Computed values

Task: estimate the hybrid DFT (HSE06) result for Y4Zr3O12 (space group P-1).
Answer: calculated minimum direct energy gap 5.96 eV and calculated SOC-corrected band gap 5.83 eV

Task: estimate the hybrid DFT (HSE06) result for La3NbO7 (space group Cmcm).
Answer: formation enthalpy -3.41 eV atom⁻¹

Task: estimate the r2SCAN+rVV10, without spin-orbit coupling, over all directions result for YInTe3 (space group Ama2).
Answer: electron effective mass 0.37 mₑ

Q: What does DFT (r2SCAN) give for Ru2O5 (space group C2/c)?
A: The ρ is 6.33 g/cm^3, the energy relative to competing phases is -4 meV atom⁻¹, the cohesive energy is 4.86 eV atom⁻¹ and the electronic DOS g(E_F) is 0.05 per eV per atom.